First-principles data

We ran RPBE//rev-vdW-DF2 on the splitting of adsorbed CH2CHC into adsorbed CHCHC and one hydrogen adatom on the nitrogen-terminated (10-11) plane of epsilon-phase TaN (remark: not checked against measurements) and found that its energy change of the surface reaction, each species adsorbed on its own is -0.16 eV.
When Ca,Ta-codoped polar orthorhombic ZrO2 (Pca2₁) with 3.12% Ca and 6.25% Ta on the cation sites (stress-free, one Zr29Ta2CaO64 SQS, monodomain, 1 = long axis, 3 = polarization direction with fluorite as the nonpolar reference) is calculated with PBEsol (remark: not checked against measurements), the e33 is -1.50 C m⁻², the e31 is -1.64 C m⁻², the e32 is -1.74 C m⁻², the e15 is -0.24 C m⁻² and the e24 is 0.80 C m⁻².
We ran scalar-relativistic CCSD(T) on a single gas-phase pair of neutral Ti and Kr atoms (lowest state identified, atoms colliding head-on, vs. initial relative kinetic energy) (remark: not checked against measurements) and found that its r_min at 1 eV is 2.389 angstrom, its r_min at 3 eV is 2.031 angstrom, its r_min at 10 eV is 1.694 angstrom, its r_min at 30 eV is 1.390 angstrom, its r_min at 100 eV is 1.069 angstrom and its r_min at 300 eV is 0.809 angstrom.
We ran LAK on r2SCAN geometries on a Zn atom (bonded to 5 O; 3.90 Å from the defect) at an O vacancy (charge 0; the missing O was bonded to 1 In and 3 Zn; nearest metals Zn at 1.6 Å, Zn at 1.8 Å, In at 1.9 Å, Zn at 3.1 Å and Zn at 3.2 Å) in amorphous indium-zinc oxide (1:3 In:Zn) (remark: such values missed their lab check; a learned potential made the glass; it may ionize in a larger cell) and found that its zinc-67 quadrupolar coupling C_Q is -17.0 MHz.
We ran harmonic transition-state theory on RPBE//rev-vdW-DF2 on the reaction CHCHCHCCCO* → CHCHCHCC* + CO* on Ru(10-11) and found that its log10 kf(200 °C) in s⁻¹ is 10.9, its log10 kf(300 °C) in s⁻¹ is 11.2, its log10 kf(400 °C) in s⁻¹ is 11.5 and its log10 of the backward rate constant in site⁻¹ s⁻¹ at 300 °C and unit coverages is 2.0.
When the reaction BH2* → BH* + H* (decomposition of an adsorbed fragment; the group's H moves to a surface C atom that is two bonds from its site) at two neighbouring atoms of a step's edge (C-BH2 and bare C) on otherwise H-terminated 4H-SiC(0001) with bilayer steps (surface cell area 2.62 nm²) is calculated with rev-vdW-DF2//r2SCAN+rVV10 (remark: not checked against measurements; other bonds change too), the reaction energy is -0.67 eV.
We ran HSE06 on substitutional Er on the Ga site (ErGa) in GaN (zero net charge) (remark: from a small supercell, whose images affect the defect strongly) and found that its on-site IFC of Er (softest axis) is 19.8 eV/Å², its Er self-force constant in the principal direction of intermediate stiffness is 23.7 eV/Å² and its largest eigenvalue of the on-site force-constant matrix of Er is 23.7 eV/Å².
When the reactant-side complex (gas-phase ligand exchange, ZrF4 + SiH3N(CH3)2 → Zr(N(CH3)2)F3 + SiH3F) (spin-zero state) is calculated with PBE0-D3(BJ)//ωB97X-D3(BJ) (remark: not checked against measurements), the H_rel (298 K, separated reactants as zero) is -77.6 kJ/mol.
When gaseous TaI (name: tantalum monoiodide) is calculated with ωB97M-V//ωB97X-D3(BJ) (remark: a ground state's spin is unsure), the cation energy change on optimisation from the neutral molecule's geometry is -0.09 eV.
We ran PBE0-D3(BJ)//ωB97X-D3(BJ) on the gas-phase dissociative ionization e⁻ + BH2Ph → BH2⁺ + Ph + 2 e⁻ (remark: not checked against measurements) and found that its thermodynamic threshold (T = 0 K) is 13.45 eV.
We ran DD-RSH-CAM on interstitial Co (Co_i) in 2H-WSe2 (remark: a lower state may be missing; less sure for a partly filled d or f shell; this method missed its lab check) and found that its (2+/+) double donor level above the valence band is 0.50 eV, its (2+/+) double donor level below the conduction band is 1.01 eV, its (+/0) donor level above the valence band is 1.43 eV and its (+/0) donor level below the conduction band is 0.08 eV.
When Ge-Ge bond cleavage by F⁻ in the germanium cluster model Ge(GeH3)2(OH)-GeH3 in water (3 extra explicit H2O, [etchant] = 1 M, direct route, no adduct) is calculated with ωB97M-V/C-PCM//B3LYP-D4 (remark: this method missed its lab check; ωB97M-V's barriers for Ge and SiGe are far above those from measured etch rates), the ΔG‡(25 °C, largest rise from reactants or any earlier minimum) is 123.1 kJ/mol and the decadic logarithm of the Eyring–Polanyi rate per bond in s⁻¹ at 25 °C with etchant at 1 mol dm⁻³ is -8.8.
When a C atom (in C6H18HfN3; bonded to 3 H and N; one of 6 alike) of the adsorbed product of the step Hf(NMe2)4 → Hf(NMe2)3* + NMe2* on bare InP(110) (coverage 0.68 per nm²) is calculated with r2SCAN ΔSCF on r2SCAN+rVV10 geometries (remark: not checked against measurements; the product may have lower forms), the C 1s XPS chemical shift vs. C bonded to 3 H and one N in gaseous tetrakis(dimethylamido)hafnium is -0.04 eV, the initial-state contribution to the C 1s core-level shift relative to C bonded to 3 H and N in gas-phase Hf(NMe2)4 is 1.16 eV and the ΔBE_final-state(C 1s) vs. C bonded to 3 H and N in Hf(NMe2)4(g) is -1.20 eV.
We ran r2SCAN+rVV10 on a shorted capacitor of polar (Pca21) ZrO2 (001) between W-ended WN(0001) electrodes (8 cation planes thick, NiAs-type WN strained to fit the film, abrupt single-domain model, polarization counted from cubic fluorite, planes counted from the interface that the polarization points away from) (remark: not checked against measurements; the electrode is strained by up to 6.8%) and found that its average atoms-in-molecules (AIM) charge per cation in cation layer 7 is 2.68 e and its average atoms-in-molecules (AIM) charge per cation in cation layer 8 is 2.33 e.
We ran PBE0-D3(BJ)//ωB97X-D3(BJ) on loss of neutral NH3 on electron ionization of gas-phase Ru(NH3) to leave Ru⁺ and 2 free electrons (remark: not checked against measurements; a ground state's spin is unsure; an atom's spin-orbit lowering may be too small) and found that its thermodynamic threshold (T = 0 K) is 7.72 eV.
We ran r2SCAN+rVV10 on a Cl atom (in Cl4Ta; bonded to Ta) of reacted TaCl5 (split into Cl4Ta (on W) and Cl (on W)) on adsorbate-free W(110) (surface coverage 0.88 nm⁻²) (remark: other products may be lower) and found that its d_Cl-Ta is 2.30 angstrom and its Δz above the uppermost heavy atom of the adsorbate-free surface is 3.7 angstrom.
We ran r2SCAN+rVV10 on the reaction O-H* + GaEt3 → O-GaEt2* + C2H6 (first ligand exchange) on hydroxylated (101) surface of α-cristobalite SiO2, 4.9 OH nm⁻², all single silanols (surface cell area 1.63 nm²) and found that its d(H–C) at the TS (bond formed) is 1.47 angstrom, its d(Ga–O) at the TS (bond formed) is 2.14 angstrom, its transition-state interatomic distance of the O–H bond broken in the reaction is 1.19 angstrom, its transition-state interatomic distance of the Ga–C bond broken in the reaction is 2.16 angstrom and its minimum possible magnitude of the imaginary frequency at the saddle point is 1131 1/cm.
When parallel bilayer SnS2 with AbC BcA stacking (site order: bottom to top, uppercase = anion) is calculated with r2SCAN+rVV10 (remark: not checked against measurements), the E_rel (reference: AbC AbC stacking) is 7.21 meV per unit cell.
When acetic acid adsorbed on Si(100)-(2×1), with one H on each dimer atom (1.18 nm² cell) is calculated with rev-vdW-DF2//r2SCAN+rVV10 (remark: not checked against measurements), the adsorption energy for molecular (undissociated) adsorption, negative if favourable is -0.32 eV.
We ran r2SCAN on wurtzite AlN alloyed with Sb at 33.3% of the cation sites (cell and ions relaxed to zero stress, single Al32Sb16N48 SQS cell) (remark: the same calculation in r2SCAN+rVV10 missed its lab check; the gap is narrow, which makes responses unsure; linear only in small fields; functionals disagree widely) and found that its k_t² is 0.7 %.
When the reaction Ru(tmm)(CO)3 → Ru(tmm)(CO)2* + CO* (Ru(tmm)(CO)3 = tricarbonyl(trimethylenemethane)ruthenium) at a full inhibitor layer of benzenethiol (bound by PhSH → C6H5S* + ½ H2; 5.4 per nm²), less one molecule per cell, on clean copper (111) surface (surface cell area 1.48 nm², p = 10 Pa) is calculated with transition-state theory on r2SCAN+rVV10 (remark: not checked against measurements; a higher saddle may lie on the way; a lower path may exist; the inhibitors move aside, over an unknown barrier; with estimated vibrations), the log10 of the prefactor of the reaction from the adsorbed state in s⁻¹ at 250 °C is 13.0 and the log10 of the forward rate constant from the adsorbed state (s⁻¹) at 250 °C is -18.1.
When an O atom (bonded to 2 Ga and 1 Zn; 3.46 Å from the defect) at an O vacancy holding two H (charge 0; as two H on metals; the missing O was bonded to 3 Ga; nearest metals Ga at 1.8 Å, Ga at 2.0 Å, Ga at 2.4 Å, Ga at 2.8 Å and Zn at 3.2 Å) in a-In–Ga–Zn–O with cation ratio In:Ga:Zn = 1:4:1 is calculated with r2SCAN (remark: such values missed their lab check; a learned potential made the glass), the oxygen-17 quadrupolar coupling C_Q is 4.98 MHz and the η (EFG) is 0.14.
When hydrolytic cleavage of the silicon–carbon bond of the low-k organosilicate model compound Si(CH3)2(OH)-CH3 by H3O⁺ in aqueous acid (3 additional explicit water molecules, 1 M etchant, dissociative pathway) is calculated with DLPNO-CCSD(T)/CBS//B3LYP-D4 plus ωB97M-V/SMD solvation (remark: this method missed its lab check; probably too high, as the hydronium must stay beside the bond), the ΔG‡(25 °C, largest rise from reactants or any earlier minimum) is 169.7 kJ/mol and the decadic logarithm of the Eyring–Polanyi rate per bond in s⁻¹ at 25 °C with etchant at 1 mol dm⁻³ is -16.9.
We ran ωB97M-V//ωB97X-D3(BJ) on the product complex of the gas-phase protolysis Ir(CH2CHCH2)(CO)3 + N2H4 → Ir(NH2NH)(CO)3 + CH3CHCH2 (singlet) (remark: not checked against measurements) and found that its H_rel (298 K, separated reactants as zero) is -2.3 kJ/mol.